In-Ga-Zn oxide (amorphous, 1:4:1 metal atomic ratio), O atom (bonded to 1 In and 2 Ga; 3.84 Å from the defect) at an O vacancy holding one H (charge +1; as H on metal; the missing O was bonded to 3 Ga; nearest metals Ga at 1.8 Å, Ga at 2.0 Å, Ga at 2.1 Å, Ga at 2.8 Å and Ga at 3.4 Å) | r2SCAN (remark: not checked against measurements; a learned potential made the glass; without the cell's charged background, about 0.2 eV higher per unit of positive charge; with the core hole its sign may differ) | initial-state O 1s binding-energy shift (relative to its element's mean in the defect-free film) 0.17 eV | initial-state O 1s binding-energy shift (relative to the same atom without the defect) 0.33 eV
a-InGaZnO₄ (cooling rate 270 K/ps), O atom (bonded to 1 Ga and 3 Zn; 3.13 Å from the defect) at an O vacancy (charge +2; the missing O was bonded to 2 In and 2 Zn; nearest metals In at 2.2 Å, In at 2.4 Å, Zn at 2.7 Å, Zn at 2.9 Å and Zn at 3.1 Å) | r2SCAN (remark: not checked against measurements; a learned potential made the glass; without the cell's charged background, about 0.2 eV higher per unit of positive charge; with the core hole its sign may differ) | initial-state O 1s binding-energy shift (relative to its element's mean in the defect-free film) 0.19 eV | initial-state O 1s binding-energy shift (relative to the same atom without the defect) 0.21 eV
Ga₂O₃ (amorphous), O atom (bonded to 3 Ga; 2.74 Å from the defect) at interstitial H (charge +1; as a hydroxyl; nearest metals Ga at 2.4 Å, Ga at 2.6 Å, Ga at 2.6 Å, Ga at 3.1 Å and Ga at 3.4 Å) | r2SCAN (remark: not checked against measurements; a learned potential made the glass; includes a lasting rearrangement of the glass; without the cell's charged background, about 0.2 eV higher per unit of positive charge; with the core hole its sign may differ) | initial-state O 1s binding-energy shift (relative to its element's mean in the defect-free film) -0.02 eV | initial-state O 1s binding-energy shift (relative to the same atom without the defect) 0.13 eV
non-crystalline In-Zn oxide of metal composition In:Zn = 1:3, O atom (bonded to 1 In and 3 Zn; 3.01 Å from the defect) at an O vacancy (charge 0; the missing O was bonded to 2 In and 1 Zn; nearest metals Zn at 1.6 Å, In at 1.9 Å, In at 2.3 Å, Zn at 2.7 Å and Zn at 3.1 Å) | r2SCAN (remark: not checked against measurements; a learned potential made the glass; it may ionize in a larger cell; with the core hole its sign may differ) | initial-state O 1s binding-energy shift (relative to its element's mean in the defect-free film) 0.52 eV | initial-state O 1s binding-energy shift (relative to the same atom without the defect) 0.22 eV
In-Ga-Zn oxide (amorphous, 5:1:3 metal atomic ratio), O atom (bonded to 2 In and 2 Zn; 3.66 Å from the defect) at interstitial H (charge +1; as a hydroxyl; nearest metals In at 2.5 Å, In at 2.5 Å, In at 3.0 Å, In at 3.0 Å and In at 3.0 Å) | r2SCAN (remark: not checked against measurements; a learned potential made the glass; without the cell's charged background, about 0.2 eV higher per unit of positive charge; with the core hole its sign may differ) | initial-state O 1s binding-energy shift (relative to its element's mean in the defect-free film) 0.00 eV | initial-state O 1s binding-energy shift (relative to the same atom without the defect) -0.07 eV
In-Ga-Zn oxide (amorphous, 1:1:2 metal atomic ratio), O atom (bonded to 1 In, 1 Ga and 2 Zn; 3.71 Å from the defect) at interstitial H (charge -1; as H on metal; nearest metals Zn at 1.7 Å, Zn at 1.7 Å, Zn at 2.7 Å, In at 2.9 Å and Zn at 3.0 Å) | r2SCAN (remark: not checked against measurements; a learned potential made the glass; usually not the lowest form at this charge; without the cell's charged background, about 0.2 eV higher per unit of positive charge; with the core hole its sign may differ) | initial-state O 1s binding-energy shift (relative to its element's mean in the defect-free film) 0.09 eV | initial-state O 1s binding-energy shift (relative to the same atom without the defect) 0.07 eV
amorphous In-Ga-Zn oxide (In:Ga:Zn = 10:1:1), O atom (bonded to 3 In and 1 Zn; 3.54 Å from the defect) at interstitial H (charge -1; as a hydroxyl; nearest metals In at 2.4 Å, In at 2.5 Å, In at 2.6 Å, In at 2.7 Å and In at 2.9 Å) | r2SCAN (remark: not checked against measurements; a learned potential made the glass; the structure isn't a minimum in HSE06; it may ionize in a larger cell; metals trap two of the electrons, and in HSE06 such forms are almost never as stable as charge +1; includes a lasting rearrangement of the glass; without the cell's charged background, about 0.2 eV higher per unit of positive charge; with the core hole its sign may differ) | initial-state O 1s binding-energy shift (relative to its element's mean in the defect-free film) 0.48 eV | initial-state O 1s binding-energy shift (relative to the same atom without the defect) 0.17 eV
amorphous Ga-Zn oxide (Ga:Zn = 1:1), O atom (bonded to 2 Ga and 1 Zn; 3.84 Å from the defect) at interstitial H (charge +1; as a hydroxyl; nearest metals Ga at 2.4 Å, Ga at 2.5 Å, Ga at 2.5 Å, Zn at 2.6 Å and Zn at 2.7 Å) | r2SCAN (remark: not checked against measurements; a learned potential made the glass; without the cell's charged background, about 0.2 eV higher per unit of positive charge; with the core hole its sign may differ) | initial-state O 1s binding-energy shift (relative to its element's mean in the defect-free film) -0.08 eV | initial-state O 1s binding-energy shift (relative to the same atom without the defect) 0.16 eV